Computed values

Within r2SCAN, orthorhombic C4Hf4NZr [Imm2, No. 44] is found to have a density of 11.62 g/cm³, a mean distance to the nearest neighbour of 2.287 Å, a lattice constant a of 3.274 Å, a lattice constant b of 4.620 Å, a lattice constant c of 16.38 Å and a mean distance from N to its 6 nearest neighbours of 2.324 Å.

Within r2SCAN, a (001)-oriented surface of tetragonal lithium nitride hydride [I4_1/a, No. 88] (12.3 Å slab) is found to have an electron affinity of 1.22 eV.

A (001)-oriented surface of orthorhombic C3Ti2V [Immm, No. 71] (4.5 Å slab) was studied in PBEsol, where its density of states within about 0.2 eV of the Fermi level equals 0.542 states/eV per atom.

Within LDA (VWN), the (111) surface of L12 Pt3Zn [Pm-3m] (8.9 Å film) is found to have a density of states within about 0.2 eV of the Fermi level of 0.915 states/eV per atom.

orthorhombic Hg2Mg2S3Se [Fmm2, No. 42] was studied in PBEsol+D3(BJ), where its volume equals 24.5 Å³ per atom.

Within PBE+D3(BJ), monoclinic SSe3W2 [C2/m, No. 12] is found to have a volume of 19.3 Å³ per atom.

Within LDA, MoSi2-type Au2Al [I4/mmm] is found to have a lattice constant a of 3.306 Å, a lattice constant c of 8.743 Å, a density of 14.63 g/cm³, a mean distance to the nearest neighbour of 2.708 Å and a shortest distance between two atoms of 2.708 Å.

N at the O position (N(O)) (6-fold site) in hexagonal barium zirconate [P6_3/mmc, No. 194] (site fraction 1/18) was studied in PBE0+D3(BJ) (remark: doubtful), where its computed widest gap near the Fermi level equals 1.984 eV. Measurements on undoped BaZrO3 (cubic perovskite, Pm-3m) find a band gap of 5.3 eV.

Within PBEsol, a neutral O vacancy (V(O)) (next to 2 Ir) in tetragonal IrO6W [P4/mmm, No. 123] (32-atom supercell, elemental reference states) is found to have a defect formation energy of 2.79 eV.

Ru2PAs [Pmn21] was studied in PBEsol (remark: without LO-TO splitting), where its top optical phonon equals 373 cm⁻¹.

A (11-20)-oriented surface of hexagonal C2SiZr [P6_3mc, No. 186] (8.2 Å slab) was studied in PBE (remark: doubtful: it includes the strain energy of another functional's geometry), where its surface energy equals 1.03 J/m².

Within r2SCAN, As at the P position (As(P)) in cubic In4P3Sb [P-43m, No. 215] (site fraction 1/12) is found to have a lattice constant a of 6.079 Å, a mean distance from the doped site to its 4 nearest neighbours of 2.659 Å and a change in volume per atom of 0.586 %.

orthorhombic GeO4Si [C222_1, No. 20] was studied in revTPSS, where its computed smallest direct gap equals 4.288 eV.

Within HSE06@PBE, a (11-20)-oriented surface of layered hexagonal aluminum nitride [P6_3/mmc, No. 194] (16.5 Å slab) is found to have an ionization potential of 5.37 eV. Measurements on AlN (P63mc) find an ionisation energy of 9.5 eV (air-exposed epitaxial film, unchanged after sputter and anneal, synchrotron ARUPS).

rhombohedral Hg3SeTe4Zn2 [R3m, No. 160] was studied in MACE-MPA-0 (machine-learned potential) (remark: without LO-TO splitting), where its top optical phonon equals 171 cm⁻¹.

Within PBEsol, a neutral Rb vacancy (V(Rb)) in cubic CsH4Rb3 [Pm-3m, No. 221] (32-atom simulation cell) is found to have a mean outward shift of the defect site's first shell of neighbours of 0.242 Å and a largest shift of a host atom of 0.257 Å.

P at the Ge position (P(Ge)) (site 3 of 7) in rhombohedral Ge7Si [R3m, No. 160] (site fraction 1/28) was studied in LDA (remark: doubtful: it includes the strain energy of another functional's geometry), where its substitution energy equals 0.42 eV.

Within PBE, trigonal MgO2Zn [P3m1, No. 156] is found to have a lattice constant a of 3.300 Å, a lattice constant c of 5.208 Å, a density of 4.114 g/cm³, a mean distance to the nearest neighbour of 1.996 Å and a shortest distance between two atoms of 1.985 Å.

A (11-20)-oriented surface of trigonal Cd2IP [P3m1, No. 156] (4.3 Å slab) was studied in GLLB-SC, where its computed smallest direct gap equals 4.289 eV.

Ge4HfSn2SiO16 [P1] was studied in PBE, where its mean electron mass equals 0.58 electron masses.

Bi4P4Te3S3 [P2/m] was studied in AM05, where its energy of formation equals 0.10 eV per atom.

The (001) surface of rutile MgF2 [P42/mnm] (6.2 Å film) was studied in HSE06@PBE, where its computed band gap equals 8.37 eV. Experiment gives bulk MgF2 (P42/mnm) an optical gap of 11.8 eV (single crystal).

Within LDA, a (11-20)-oriented surface of CuPt-ordered AlAs2Ga (4.1 Å slab) is found to have an ionization potential of 5.64 eV.

Within HSE06, a two-dimensional structure of rhombohedral GST124 [R3m, No. 160] (2-layer-thick film) (remark: doubtful: the gap is so narrow that the bands may be crossed or inverted) is found to have a computed band gap of 0.10 eV.